Computed values

compound & space group & functional & mean Bader charge (Sr) [e] & mean Bader charge (Pd) [e] & mean Bader charge (As) [e] \\
\hline
Sr2Pd21As6 & Fm-3m, cubic & DFT-r2SCAN & 1.39 & -0.18 & 0.16 \\